r2SCAN meta-GGA gives NbCrMnGa in F-43m, cubic an optical dielectric constant (real part, 633 nm) of 23 and an ε″(633 nm) of 25.

r2SCAN meta-GGA predicts that YMgPt4Ga2 in R-3m, rhombohedral has an optical dielectric constant (real part, 633 nm) of -10 and an ε″(633 nm) of 17.

r2SCAN meta-GGA predicts that Ca4Pd2Ag3 in P-3m1, trigonal has an optical dielectric constant (real part, 633 nm) of -11 and an ε″(633 nm) of 10.

r2SCAN meta-GGA predicts that CaPtAl6 in P4/mmm, tetragonal has an optical dielectric constant (real part, 633 nm) of 4.1 and an ε″(633 nm) of 17.

r2SCAN meta-GGA gives Hf2Zn2Ga in C2/m an optical dielectric constant (real part, 633 nm) of 1.7 and an ε″(633 nm) of 16.

r2SCAN meta-GGA predicts that SrAu9Zn3 in C2/m has an optical dielectric constant (real part, 633 nm) of -16 and an ε″(633 nm) of 14.

r2SCAN meta-GGA gives ScZrFeNi in P4mm, tetragonal an optical dielectric constant (real part, 633 nm) of -0.08 and an ε″(633 nm) of 17.

r2SCAN meta-GGA gives LiGdCu2P2 in P-3m1, trigonal an optical dielectric constant (real part, 633 nm) of 11 and an ε″(633 nm) of 16.

r2SCAN meta-GGA predicts that Gd2CoSi2 in C2/m, monoclinic has an optical dielectric constant (real part, 633 nm) of 6.1 and an ε″(633 nm) of 16.

r2SCAN meta-GGA gives NbNi4B2 in Cmmm, orthorhombic an optical dielectric constant (real part, 633 nm) of -8.2 and an ε″(633 nm) of 25.

r2SCAN meta-GGA gives CaRuRhAs2 in I-4m2 an optical dielectric constant (real part, 633 nm) of 4.1 and an ε″(633 nm) of 16.

r2SCAN meta-GGA gives Ba2SrMg9 in R-3m, rhombohedral an optical dielectric constant (real part, 633 nm) of -9.8 and an ε″(633 nm) of 12.